First-principles data

formula & theory & Hf–F bond distance (reacting bond, first reactant) [Å] & Hf-F Mayer BO (reacting bond, reactant 1) & Hirshfeld partial charge on the Hf atom of the first reactant [e] & reacting H–H bond distance in reactant 2 [Å] & Mayer bond index of the reacting H–H bond of the second reactant \\
\hline
protolytic elimination of HF from HfHF3 + H2 to form HfH2F2 in the gas phase & ωB97X-D3(BJ) & 1.90 & 0.99 & 0.96 & 0.76 & 1.00 \\